Simulation summary

monoclinic Mn4ZnO8 in C2/m, +2.4% biaxial strain in the (001) plane by CHGNet 0.3.0 (machine-learned potential) => total energy per atom referenced to zero strain 8.303 meV atom⁻¹, mean biaxial stress (tension positive) 4.642 GPa
rhombohedral ordered NaTa0.5Nb0.5O3 in R3, -1% biaxial strain in the (0001) plane by MACE-MPA-0 (machine-learned potential) => total energy per atom referenced to zero strain 1.856 meV atom⁻¹, mean biaxial stress (tension positive) -2.436 GPa